Calculated properties

Task: estimate the PET-MAD-S 1.6 (machine-learned potential) result for LiBrF<sub>2</sub> (R-3m).
Answer: volume 14.9 Å³/atom

Task: estimate the hybrid DFT (HSE06) result for Rb<sub>2</sub>CP<sub>2</sub> (C2/m).
Answer: calculated smallest direct gap 2.441 eV

Q: What does DFT (LDA) give for SnHgAg<sub>2</sub>STe<sub>3</sub> (Cm)?
A: The formation energy is -0.14 eV/atom.

Q: What does SevenNet-0 (machine-learned potential) give for BiGaCo<sub>2</sub>O<sub>6</sub> (R3) (remark: not the ground state)?
A: The lowest optical phonon at the zone centre (negative if imaginary) is 98.95 cm⁻¹.